crystal  symmetry  case  theory  remark  result
clean Pt(111) surface  -  reaction MoO2Cl2 → MoO2Cl* + Cl* at a full inhibitor layer of bis(dimethylamino)dimethylsilane (bound by SiMe2(NMe2)2 → SiC6H17N2* + ½ H2; 1.2 per nm²), surface cell area 1.67 nm², p = 10 Pa  transition-state theory on optB88-vdW//r2SCAN+rVV10  not checked against measurements; from a constrained structure, not a true saddle; with estimated vibrations  log10 of the reverse rate constant in s⁻¹ (400 °C) 11.6; log10 of the forward rate per site in s⁻¹, ignoring the reverse reaction (400 °C) 4.2
the gas-phase ion-pair formation e⁻ + Ta(GeH3)Cl4 → TaCl4⁺ + GeH3⁻ + e⁻  -  -  ωB97M-V//ωB97X-D3(BJ)  not checked against measurements  thermochemical threshold energy at 0 K 7.32 eV
bare monoclinic WO3(001)  -  ordered monolayer of the thiol C6H5F9S (R-SH → RS* + H*, R = 1H,1H,2H,2H-perfluorohexyl, H* on a surface anion)  rev-vdW-DF2  not checked against measurements; a small difference, which magnifies errors; at one density or more, protons moved, so the layer isn't quite the equation's product  reaction energy per added molecule (on going from 1.84 to 3.69 per nm², negative if favourable) -1.4 eV
first transition state in the aqueous cleavage of the Si-O bond of Si(OH)2-O in the ring Si(OH)2O(SiH2O)3 (a cluster model of SiO2) by water (helped by H3PO4)  -  3 further explicit waters, etchant at 1 mol/L, associative path; at this point: Si-O forms and H transfer  ωB97M-V/SMD//B3LYP-D4  -  Si-O Wiberg bond order (bond to the leaving group) 0.51; intrinsic atomic orbital charge on the central Si 1.86 e; intrinsic atomic orbital charge on the leaving O -0.99 e; Si-O Wiberg bond order (forming bond) 0.48
amorphous InGaZnO4 of low density (5.24 g/cm³)  -  Zn atom (bonded to 4 O; 4.00 Å from the defect) at an O vacancy (charge 0; the missing O was bonded to 1 In, 1 Ga and 1 Zn; nearest metals Zn at 1.6 Å, Ga at 1.8 Å, In at 2.5 Å, Zn at 2.6 Å and In at 3.1 Å)  r²SCAN  not checked against measurements; a learned potential made the glass; with the core hole its sign may differ  initial-state Zn 1s binding-energy shift (relative to its element's mean in the defect-free film) 0.11 eV; initial-state Zn 1s binding-energy shift (relative to the same atom without the defect) -0.41 eV
rutile SnO2  P42/mnm  F on O's site next to a vacancy of O, in its lowest form at each charge  r²SCAN  the pair may not be bound; its two charges lie on unlike sites or axes; not checked against measurements  transition level above valence band (+3/+1) 1.03 eV; pressure coefficient of the transition level's height above the valence band (+3/+1) 2 meV/GPa; pressure coefficient of the transition level's depth below the conduction band (+3/+1) 51 meV/GPa
non-crystalline Ga-Zn oxide of metal composition Ga:Zn = 1:1  -  O atom (bonded to 2 Ga and 1 Zn; 3.05 Å from the defect) at an O vacancy (charge +2; the missing O was bonded to 1 Ga and 3 Zn; nearest metals Zn at 2.0 Å, Zn at 2.3 Å, Zn at 2.5 Å, Ga at 3.2 Å and Ga at 3.2 Å)  HSE06 on r2SCAN geometries  such values missed their lab check; a learned potential made the glass; includes a lasting rearrangement of the glass  quadrupole coupling C_Q of ¹⁷O 5.37 MHz
GaN in the flat-layer P6_3/mmc-type hexagonal structure (planarity imposed), 16.7% of cation sites occupied by Y  -  εxx = εyy = +3% referred to the wurtzite phase's (0001) plane, one SQS realization, Ga₄₀Y₈N₄₈  r2SCAN+rVV10  not checked against measurements  lattice constant a 3.383 Å; lattice constant c 4.825 Å
solid In(CH2tBu)(acac)(Me) (CH2tBu has SMILES CC(C)(C)[CH2-])  -  molecular solid, space group: P21/c, formula units per primitive cell: 4  rev-vdW-DF2  -  mean In-O bond length 2.273 Å; mean In-C bond length 2.171 Å; shortest intermolecular H-H contact 2.01 Å; shortest intermolecular C-H contact 2.78 Å; shortest intermolecular O-O contact 2.87 Å; shortest intermolecular In-O contact 2.60 Å
amorphous Si₃N₄ surface with 4.3 NH₂ nm⁻² and 4.3 NH nm⁻²  -  RuO4 adsorbed, surface cell area 1.16 nm², p = 10 Pa  transition-state theory on HSE06-D3(BJ)//r2SCAN+rVV10  not checked against measurements; an electron probably moves on adsorption; its electronic state is in doubt; one patch of a glass that a learned potential made; the slab has a lower form  log10 of the equilibrium fractional coverage by the intact molecule, ignoring reactions (250 °C) -7.1
Al(OEt)3 adsorbed on α-cristobalite SiO2(101) with 4.9 single silanols per nm²  -  adsorbed without dissociation, 0.61/nm²  rev-vdW-DF2//r2SCAN+rVV10  the same calculation in r2SCAN+rVV10 missed its lab check; counts from the monomer, though the vapour can be largely dimers  adsorption energy (negative if bound) -1.91 eV
zinc-blende ZnS  F-43m  vacancy of S next to interstitial H, in its lowest form at each charge  DD-r2SCAN  the pair may not be bound; not checked against measurements  transition level above valence band (+3/+1) 0.45 eV; pressure coefficient of the transition level's height above the valence band (+3/+1) -108 meV/GPa; pressure coefficient of the transition level's depth below the conduction band (+3/+1) 169 meV/GPa